First-principles data

Q: What does HSE06 on r2SCAN+rVV10 geometries give for zinc-blende-type AlN alloyed with Mg and Zr at cation fractions of 8.33% and 8.33%, respectively (stress-free, one quasi-random Al40Mg4Zr4N48 cell) (remark: not checked against measurements)?
A: The valence-band maximum relative to that of the wurtzite phase, aligned at the anions is 0.16 eV and the ΔE_c relative to wurtzite (anion-aligned) is -0.31 eV.

Q: What does HSE06 on r2SCAN+rVV10 geometries give for rock salt Zn0.67Mg0.33O with Na on 4.17% of the cation sites and compensating vacancies on 2.08% of the O sites (stress-free, one quasi-random Zn30Mg16Na2O47 cell) (remark: not checked against measurements)?
A: The valence-band maximum relative to that of the wurtzite phase, aligned at the anions is 0.29 eV and the ΔE_c relative to wurtzite (anion-aligned) is 0.01 eV.

Task: estimate the HSE06 on r2SCAN+rVV10 geometries result for zb-Al0.83Sc0.17N:In with In on 4.17% of cation sites (stress-free, one quasi-random Al38Sc8In2N48 cell) (remark: not checked against measurements).
Answer: valence-band maximum relative to that of the wurtzite phase, aligned at the anions -0.17 eV and ΔE_c relative to wurtzite (anion-aligned) -0.79 eV

Q: What does HSE06 on r2SCAN+rVV10 geometries give for rock salt-type Al0.67Sc0.33N:B (16.7% of cations) (stress-free, one quasi-random Al24Sc16B8N48 cell) (remark: not checked against measurements)?
A: The valence-band maximum relative to that of the wurtzite phase, aligned at the anions is 0.50 eV and the ΔE_c relative to wurtzite (anion-aligned) is -0.16 eV.

Q: What does HSE06 on r2SCAN+rVV10 geometries give for Si-doped rocksalt Al0.67Sc0.33N with Si on 12.5% of cation sites and charge-compensating cation vacancies on 4.17% (stress-free, one quasi-random Al24Sc16Si6N48 cell) (remark: not checked against measurements)?
A: The valence-band maximum relative to that of the wurtzite phase, aligned at the anions is 0.06 eV and the ΔE_c relative to wurtzite (anion-aligned) is -0.94 eV.

Q: What does HSE06 on r2SCAN+rVV10 geometries give for layered hexagonal (held flat) Al0.67Sc0.33N with In on 2.08% of the cation sites (stress-free, one quasi-random Al31Sc16InN48 cell) (remark: not checked against measurements)?
A: The valence-band maximum relative to that of the wurtzite phase, aligned at the anions is 1.30 eV and the ΔE_c relative to wurtzite (anion-aligned) is -0.54 eV.

Q: What does HSE06 on r2SCAN+rVV10 geometries give for zinc-blende-type AlN alloyed with Mg and Si at cation fractions of 25% and 25%, respectively (stress-free, one quasi-random Al24Mg12Si12N48 cell) (remark: not checked against measurements)?
A: The valence-band maximum relative to that of the wurtzite phase, aligned at the anions is 0.04 eV and the ΔE_c relative to wurtzite (anion-aligned) is -0.81 eV.

Q: What does HSE06 on r2SCAN+rVV10 geometries give for layered hexagonal Al0.67Sc0.33N, held flat, with Ge substituted on 18.8% of cation sites and 6.25% of cation sites left vacant for charge compensation (stress-free, one quasi-random Al20Sc16Ge9N48 cell) (remark: not checked against measurements)?
A: The valence-band maximum relative to that of the wurtzite phase, aligned at the anions is 0.24 eV and the ΔE_c relative to wurtzite (anion-aligned) is 0.00 eV.

Q: What does HSE06 on r2SCAN+rVV10 geometries give for rock salt AlN with Sc on 41.7% of the cation sites (stress-free, one quasi-random Al28Sc20N48 cell) (remark: not checked against measurements)?
A: The valence-band maximum relative to that of the wurtzite phase, aligned at the anions is 1.22 eV and the ΔE_c relative to wurtzite (anion-aligned) is -1.12 eV.

Q: What does HSE06 on r2SCAN+rVV10 geometries give for zinc-blende-type GaN alloyed with Ca and Ge at cation fractions of 8.33% and 8.33%, respectively (stress-free, one quasi-random Ga40Ca4Ge4N48 cell) (remark: not checked against measurements)?
A: The valence-band maximum relative to that of the wurtzite phase, aligned at the anions is 0.13 eV and the ΔE_c relative to wurtzite (anion-aligned) is -0.08 eV.

Q: What does HSE06 on r2SCAN+rVV10 geometries give for zinc blende AlN with In on 16.7% of the cation sites (stress-free, one quasi-random Al40In8N48 cell) (remark: not checked against measurements)?
A: The valence-band maximum relative to that of the wurtzite phase, aligned at the anions is 0.12 eV and the ΔE_c relative to wurtzite (anion-aligned) is -0.21 eV.

Q: What does HSE06 on r2SCAN+rVV10 geometries give for zinc blende Al0.67Sc0.33N with B on 4.17% of the cation sites (stress-free, one quasi-random Al30Sc16B2N48 cell) (remark: not checked against measurements)?
A: The valence-band maximum relative to that of the wurtzite phase, aligned at the anions is -0.44 eV and the ΔE_c relative to wurtzite (anion-aligned) is -0.54 eV.

Task: estimate the HSE06 on r2SCAN+rVV10 geometries result for zinc-blende-type AlN alloyed with Mg and Zr at cation fractions of 16.7% and 16.7%, respectively (stress-free, one quasi-random Al32Mg8Zr8N48 cell) (remark: not checked against measurements).
Answer: valence-band maximum relative to that of the wurtzite phase, aligned at the anions -0.36 eV and ΔE_c relative to wurtzite (anion-aligned) -0.35 eV

Q: What does HSE06 on r2SCAN+rVV10 geometries give for layered hexagonal (held flat) GaN with Mg on 33.3% of the cation sites and Nb on 16.7% of the cation sites (stress-free, one quasi-random Ga24Mg16Nb8N48 cell) (remark: not checked against measurements)?
A: The valence-band maximum relative to that of the wurtzite phase, aligned at the anions is -0.29 eV and the ΔE_c relative to wurtzite (anion-aligned) is -0.43 eV.

Q: What does HSE06 on r2SCAN+rVV10 geometries give for GaN, layered hexagonal, buckling suppressed by constraint, cation-site dopants Mg (25%) and Hf (25%) (stress-free, one quasi-random Ga24Mg12Hf12N48 cell) (remark: not checked against measurements)?
A: The valence-band maximum relative to that of the wurtzite phase, aligned at the anions is 0.30 eV and the ΔE_c relative to wurtzite (anion-aligned) is 0.04 eV.

Q: What does HSE06 on r2SCAN+rVV10 geometries give for zinc blende AlN with Si on 6.25% of the cation sites and compensating vacancies on 2.08% of the cation sites (stress-free, one quasi-random Al44Si3N48 cell) (remark: not checked against measurements)?
A: The valence-band maximum relative to that of the wurtzite phase, aligned at the anions is -0.12 eV and the ΔE_c relative to wurtzite (anion-aligned) is -1.25 eV.